Computed values

Within HSEsol, the Mg$_2$Pd$_3$Pt(010) surface (space group No. 65) (18.2 Å film) is found to have a DOS within ~0.2 eV of E$_F$ of 0.298 states/eV per atom. corundum-type O$_3$V$_2$ was studied in mBEEF, where its DOS within ~0.4 eV of E$_F$ equals 0.503 states/eV per atom, its spin polarisation in the vicinity of the Fermi level equals 100 % and its maximum site-projected spin moment equals 1.976 μ_B. Experiment gives it an ordered moment of 1.2 μB (for V). InRbSSe (space group No. 10) was studied in rSCAN (remark: doubtful: it includes the strain energy of another functional's geometry), where its enthalpy of formation equals -1.04 eV per atom. A neutral Ta vacancy in a sheet of Ta3CSe3 (28-atom cell, from the pure elements) was studied in PET-MAD-S 1.6 (machine-learned potential), where its defect formation energy equals 3.90 eV. A 2D sheet of S$_4$SnW (space group No. 8) (3 layers) was studied in rMS-RPBEl, where its workfunction equals 5.77 eV. Within PET-MAD-S 1.6 (machine-learned potential), zinc-blende AlP (space group F-43m) is found to have a bulk modulus of 80 GPa. In experiments on it, the bulk modulus is 95 GPa. Within r²SCAN+D3(BJ), Ta$_{Pd}$ in Pd$_2$Ti (space group No. 139) (1 in 18) is found to have a DOS within ~0.4 eV of E$_F$ of 0.659 states/eV per atom. Within r2SCAN, AgAl$_3$Cu$_2$Y$_3$ (space group No. 174) is found to have a mean atomic volume of 19.8 A^3/atom. BCFe$_3$Ho (space group No. 194) was studied in PBEsol, where its crystal density equals 9.599 g/cm³, its avg. NN distance r$_{NN}$ equals 2.168 Å, its a equals 4.977 Å, its unit-cell parameter c equals 5.730 Å, its average distance between B and its 6 nearest neighbours equals 2.029 Å and its average distance between C and its 6 nearest neighbours equals 2.029 Å. Within PBEsol, Pt$_{V}$ in zircon-type LaO$_4$V (25% Pt) is found to have a calculated HOMO-LUMO energy gap ΔE$_{HL}$ of 0.000 eV. Within r2SCAN, Hf$_3$NbRh$_{12}$ (space group No. 229) is found to have a DOS within ~0.4 eV of E$_F$ of 0.764 states/eV per atom and an excess enthalpy over a mechanical mixture of Pm$\bar{3}$m NbRh$_3$ and Pm$\bar{3}$m HfRh$_3$ of -7.632 meV/atom. Within HSE06+BSE, a 2D sheet of GeS (space group No. 156) (2 layers) is found to have an exciton binding energy (lowest direct state) of 0.541 eV and an optical gap (lowest bright exciton) of 1.944 eV. BrCl (space group No. 63) was studied in mTASK, where its hole eff. mass (directional harmonic avg.) equals 1.714 m0. Within r²SCAN+SOC, the GaPt$_2$Sc$_2$(100) surface (space group No. 71) (4.2 Å film) (remark: doubtful: it includes the strain energy of another functional's geometry) is found to have a surface energy σ of 1.59 J/m². Within HSE06, O$_{i}^{0}$ in Ta$_2$V$_3$W (space group No. 166) (24-atom cell) (remark: doubtful: the average over energy may be far from the value at the Fermi level itself, and can even change the other way) is found to have a DOS within ~0.4 eV of E$_F$ of 0.381 states/eV per atom. The (0001) surface of Sc4Rh2Ga (space group R-3m) (7.3 Å film) was studied in LDA, where its DOS within ~0.2 eV of E$_F$ equals 0.602 states/eV per atom.